RPBE//r2SCAN+rVV10 run on OH-terminated a-SiO2, 4.1 OH/nm², etch step (*O)2SiF2 + HF(g) → (*O)SiF3 + *OH (HF breaking the Si-O back bond), initial Si site coordination: 2 F at 1.58/1.58 Å + 2 O at 1.59/1.61 Å, A_cell = 1.45 nm² (remark: not checked against measurements; one patch of a glass that a learned potential made; one site of one small amorphous model; the surface is metastable, as it has a lower form) finished: reactant adsorption energy before reaction (negative means binding) = 0.21 eV, ΔE from the separated reactants to the product = -0.08 eV, energy of reaction at the most stable site found, referenced to the separated reactants = -0.58 eV